Computed values

PET-OMat-S+D3(BJ) (machine-learned potential) gives Al2CS (I-42d) a heat of formation of -0.6 eV/atom. rVV10 gives monoclinic TiSnS3Se (Pm, #6) a heat of formation of -0.9 eV/atom. DFT-HSE06 predicts that orthorhombic RbSr2BiO5 (Immm, #71) has a heat of formation of -1.9 eV/atom. optPBE-vdW predicts that monoclinic Nb2Te3 (P21/m, #11) (remark: doubtful: it includes the strain energy of another functional's geometry) has a heat of formation of -0.4 eV/atom.